We ran r2SCAN+rVV10 on a shorted capacitor of tetragonal (P4mm) KNbO3 (001) between SrO-ended SrNbO3(001) electrodes (17 cation planes thick, ending in NbO2, cubic perovskite SrNbO3 strained to fit the film, started as one domain, polarity named as it started, planes counted from the interface that the polarization points away from) (remark: not checked against measurements; the film split into two opposed domains, so its polarization and field are only means) and found that its DOS at the Fermi level in cation layer 13 is 0.79 per eV per cation, its DOS at the Fermi level in cation layer 14 is 0.0098 per eV per cation, its DOS at the Fermi level in cation layer 15 is 0.72 per eV per cation, its DOS at the Fermi level in cation layer 16 is 0.0076 per eV per cation and its DOS at the Fermi level in cation layer 17 is 0.30 per eV per cation.